Calculated properties

low-density non-crystalline InGaZnO₄ (mass density 5.53 g/cm³), O atom (bonded to 1 In, 1 Ga and 1 Zn; 2.83 Å from the defect) (the lower in coupling of 2 such) at an O vacancy holding two H (charge 0; as two H on metals; the missing O was bonded to 3 In and 1 Ga; nearest metals Ga at 1.9 Å, In at 2.3 Å, In at 2.4 Å, In at 2.8 Å and Zn at 3.3 Å) by LAK on r²SCAN geometries (remark: such values missed their lab check; a learned potential made the glass; includes a lasting rearrangement of the glass; the sign means little, as η is near 1) → quadrupole coupling C_Q of ¹⁷O -4.55 MHz
amorphous InGaZnO_x (In/Ga/Zn molar ratio 1/2/1), Zn atom (bonded to 5 O; 3.41 Å from the defect) at an O vacancy (charge +2; the missing O was bonded to 1 In, 1 Ga and 1 Zn; nearest metals Ga at 1.9 Å, Zn at 2.1 Å, In at 3.0 Å, In at 3.1 Å and In at 3.4 Å) by HSE06 on r²SCAN geometries (remark: such values missed their lab check; a learned potential made the glass; the structure isn't a minimum in HSE06; includes a lasting rearrangement of the glass) → quadrupole coupling C_Q of ⁶⁷Zn -11.7 MHz
hafnia (HfO₂) (No. 29), In_Hf, spin magnetic moments of 0 and 1 μB in charge states -1 and -2, respectively by r²SCAN + one-dimensional multiphonon theory with HSE06 coupling (remark: one charge is never the lowest (negative U); one charge would lose its carrier to a band; from an extrapolated curve; such values missed their lab check badly, and real capture can be far faster) → direct multiphonon capture cross-section at 300 K (electron capture at charge -1) 4.7e-22 cm²
non-crystalline Y₂O₃, one H2 molecule, at one cell's bottleneck, in a ring of 3 Y and 3 O atoms, centred 1.68 Å from the nearest atom of the undisturbed glass, closest contact H to O 1.62 Å by transition-state theory on r²SCAN+rVV10 (remark: not checked against measurements; a learned potential made the glass; bonds of the glass change; for the intact gas, which may also react with the glass; counted from a lower form of the glass; a lower path may be missing; uncertain by an order of magnitude or more; a real film may be far more permeable) → log10 of the permeability in mol/(m s Pa) (that cell's, dilute gas, 25 °C) -47.4, log10 of the permeability in mol/(m s Pa) (that cell's, dilute gas, 200 °C) -34.9, log10 of the permeability in mol/(m s Pa) (that cell's, dilute gas, 400 °C) -28.6
α-quartz silicon dioxide (No. 154), Mg_Si–Sn_Si complex, ground-state configuration in each charge state by HSEsol (remark: the supercell may bias an open shell's anisotropy; not checked against measurements) → slope of the formation energy with tensile biaxial strain in the (001) plane (charge -1, Fermi level at the valence band top) -108 meV/%, slope of the formation energy with tensile strain under uniaxial stress along [100] (charge -1, Fermi level at the valence band top, minimum over orientations) -74 meV/%, slope of the formation energy with tensile strain under uniaxial stress along [100] (charge -1, Fermi level at the valence band top, maximum over orientations) -25 meV/%
protolytic elimination of HBr from Ta(OH)Br₄ + H₂O to form Ta(OH)₂Br₃ in the gas phase by ωB97X-D3(BJ) → Ta-Br distance (reacting bond in the first reactant) 2.43 Å, Ta-Br Mayer bond order (reacting bond in the first reactant) 1.20, Hirshfeld charge on the Ta in the first reactant 0.59 e, H-O distance (reacting bond in the second reactant) 0.96 Å, H-O Mayer bond order (reacting bond in the second reactant) 1.00
monoclinic zirconium dioxide (No. 14), Cᵢ, overall spin moment 0 μB when the defect charge is 0, 1 μB when it is -1, metastable arrangement when it is 0 by HSE06 + one-dimensional multiphonon theory (remark: one charge is never the lowest (negative U); the host also self-traps holes; from an extrapolated curve; other routes probably dominate; depends on where the coupling is taken; such values missed their lab check badly, and real capture can be far faster) → direct multiphonon capture cross-section at 300 K (hole capture at charge -1) 5.3e-22 cm², direct multiphonon capture cross-section at 150 K (hole capture at charge -1) 8.5e-23 cm², direct multiphonon capture cross-section at 450 K (hole capture at charge -1) 5.8e-21 cm², direct multiphonon capture coefficient at 300 K (hole capture at charge -1) 3.4e-15 cm³/s, activation energy of the capture cross-section near 300 K (hole capture at charge -1) 0.12 eV
amorphous InGaZnO_x (In/Ga/Zn molar ratio 2/3/1), Ga atom (bonded to 5 O; 3.95 Å from the defect) (the lower in shift of 2 such) at an O vacancy holding one H (charge +1; as H on metal; the missing O was bonded to 1 In, 1 Ga and 1 Zn; nearest metals In at 1.7 Å, Zn at 2.1 Å, Ga at 2.4 Å, In at 3.2 Å and In at 3.4 Å) by DFT (r2SCAN) (remark: not checked against measurements; a learned potential made the glass; includes a lasting rearrangement of the glass; without the cell's charged background, about 0.2 eV higher per unit of positive charge; with the core hole its sign may differ) → initial-state Ga 1s binding-energy shift (relative to its element's mean in the defect-free film) -0.07 eV, initial-state Ga 1s binding-energy shift (relative to the same atom without the defect) -0.09 eV
wurtzite ZnO (P63mc), Ag on Zn's site next to a vacancy of O, in its lowest form at each charge by hybrid DFT (HSE06) (remark: not checked against measurements) → relaxation volume (charge -1, Fermi level at the valence band top) -3.1 Å³, relaxation volume (charge -1, Fermi level at the conduction band bottom) -5.7 Å³, slope of the formation energy with tensile biaxial strain in the (001) plane (charge -1, Fermi level at the valence band top) 54 meV/%, slope of the formation energy with tensile strain under uniaxial stress along [100] (charge -1, Fermi level at the valence band top, minimum over orientations) 14 meV/%, slope of the formation energy with tensile strain under uniaxial stress along [100] (charge -1, Fermi level at the valence band top, maximum over orientations) 16 meV/%
added nickel atom in densified amorphous SiO₂, energetically preferred site of each cell, arithmetic mean over cells by DFT (r2SCAN) (remark: not checked against measurements; the glass is a bond-switching model; charge or spin leaves the guest in some cells; an electronic state is unsure; inside a band) → transition level above valence band (+3/+2) -1.17 eV
ScAl (No. 221), vacancy-assisted titanium migration, Sc-site substitutional–vacancy pair, vacancy also on the Sc site by DFT (r2SCAN) (remark: not checked against measurements) → solute-vacancy binding energy (positive if they attract) 0.13 eV
SiO₂ layer on the 4H-SiC(11̄00) surface, Si atom (bonded to 3 O at 1.63 to 1.64 Å; 1.5 Å from the defect's centre; 4.1 Å into the amorphous SiO2 from the interface) at an O vacancy (charge 0; 4.6 Å into the amorphous SiO2 from the interface) in a stack by PBEsol ΔSCF on HSE06 geometries (remark: atoms' shifts narrowly missed their lab check; one small model of the interface; the frozen core made Si's shifts 12% too large in test molecules) → core-level Si 2p binding-energy shift (relative to the same atom without the defect) -0.80 eV, initial-state part of the Si 2p shift (relative to the same atom without the defect) 0.02 eV, final-state (screening) part of the Si 2p shift (relative to the same atom without the defect) -0.82 eV
substitutional C on the O site plus added H near the a-SiO₂/a-InGaZnO₄ heterointerface (interface model 2), 3.7 Å from interface 1 on the amorphous InGaZnO₄ side by TASK (remark: one site in one model; the glass itself may hold the carrier; the passivant doesn't stay bonded at the defect; includes a wider rearrangement of the stack; an unsure charge correction; its depth differs with its charge; the same calculation in HSE06 missed its lab check) → transition level above valence band of amorphous InGaZnO4 (+7/-1) 1.70 eV
decomposition of chemisorbed or physisorbed CHCHCCHC to surface-bound CHCHCCC and H on Co/Si-terminated CoSi₂(110) by rev-vdW-DF2 (remark: not checked against measurements) → reaction energy (each species adsorbed separately) 0.55 eV
SiH₄ on Ni/Si-terminated NiSi(111) with 8.6 preadsorbed CO per nm², surface cell area 1.16 nm² by r²SCAN+rVV10//rev-vdW-DF2 (remark: the same calculation in rev-vdW-DF2 missed its lab check on clean surfaces; the surface itself rearranges) → adsorption energy (negative if bound) -0.28 eV, change in adsorption energy from the clean surface (positive if weaker) 0.01 eV
gaseous Si(NMe2)(OMe), name: (dimethylamido)(methoxo)silicon by binary-encounter-Bethe (BEB) theory on Hartree-Fock orbitals with an ωB97M-V threshold (remark: this method missed its lab check) → peak total electron-impact ionization cross section 15.0 Å²
amorphous In₂O₃ (a-In₂O₃), O atom (bonded to 3 In; 2.27 Å from the defect) at interstitial H (charge -1; as a hydroxyl; nearest metals In at 2.5 Å, In at 2.7 Å, In at 2.9 Å, In at 2.9 Å and In at 3.1 Å) by DFT (r2SCAN) (remark: not checked against measurements; a learned potential made the glass; the structure isn't a minimum in HSE06; it may ionize in a larger cell; metals trap two of the electrons, and in HSE06 such forms are almost never as stable as charge +1; without the cell's charged background, about 0.2 eV higher per unit of positive charge; with the core hole its sign may differ) → initial-state O 1s binding-energy shift (relative to its element's mean in the defect-free film) -0.57 eV, initial-state O 1s binding-energy shift (relative to the same atom without the defect) -0.36 eV
Al(CH2CHCH2)(C2H5) adsorbed on Al-terminated Ni2Al3(10-11) by rev-vdW-DF2 → net Bader charge on the adsorbate -1.71 e, work function change on adsorption (one adsorbate per 1.21 nm²) 0.01 eV, highest harmonic wavenumber of the adsorbate 2971 cm-1
dissociation of adsorbed SiCl₄ into SiCl₃* and Cl* on Si-terminated TaSi₂(101̄2) bearing 6.5 CH₃ per nm², surface cell area 1.53 nm² by harmonic transition-state theory on RPBE//rev-vdW-DF2 (remark: the surface itself rearranges; the barrier may be too low, as DFT didn't follow the whole path; may be too fast, as any rise to the separated fragments isn't counted) → log10 of the reaction probability per collision from the gas (300 °C, if the layer doesn't block it) -15.9
indium(III) phosphide (InP), P_In–Si_In complex, charge +2, spin 1/2, about Cs symmetry, nucleus: In with 4 P at 2.55 to 2.62 Å, 6.15 Å from the atom with the most spin by DD-PBE0 on HSE06 geometries → net spin on the atom (in its Voronoi cell) 0.018 electrons
ordered Hf₀.₅Zr₀.₅O₂ (No. 7), Sr_Hf–V_O complex, atomically ordered alloy, global-minimum geometry for each charge state q by DFT (r2SCAN) (remark: the supercell may bias an open shell's anisotropy; not checked against measurements) → slope of the formation energy with tensile biaxial strain in the (001) plane (charge -1, Fermi level at the valence band top) -143 meV/%, slope of the formation energy with tensile strain under uniaxial stress along [100] (charge -1, Fermi level at the valence band top) -34 meV/%
short-circuited thin-film capacitor of (001)-oriented P4mm PbTiO₃ contacted by the NbO₂ planes of two SrNbO₃(001) electrodes, 17 cation planes thick, ending in PbO, cubic perovskite SrNbO3 strained to fit the film, started as one domain, polarity named as it started, at the interface that the polarization points away from by r²SCAN+rVV10 (remark: not checked against measurements; the film split into two opposed domains, so its polarization and field are only means; the relaxation didn't fully converge) → distance from the film's outermost cations to the electrode's first plane 2.67 Å, buckling of the electrode's first plane 0.30 Å, Bader charge of the nearer half of the electrode 3.02 e/nm², mean Bader charge of the film's outermost O -1.22 e, greatest height of the film's O beyond its outermost cations 0.60 Å
product adduct of the vapor-phase abstraction step Ti(CH₃)Cl₃ + SiCl₃ → Ti(CH₃)Cl₂ + SiCl₄, S = 1/2 by PW6B95-D3(BJ)//ωB97X-D3(BJ) (remark: not checked against measurements) → enthalpy at 298 K relative to the separated reactants -75.2 kJ/mol
reaction H₂O₂ + Sc(OH)₂(OScF₂(H₂O))(H₂O) → ScF₂(OOH)(H₂O) + Sc(OH)₃(H₂O) in water, pure water as a continuum only, non-dissociated solutes at 1 mol/L by r²SCAN-D4/SMD//B3LYP-D4 (remark: checked against only a few measurements) → Gibbs energy of reaction at 25 °C 16.2 kJ/mol